At the r²SCAN level, ordered GeSe0.5Te0.5 (Cm) (Cm order with 50% unlike pairs) shows a mean atomic volume of 25.8 Å^3/atom.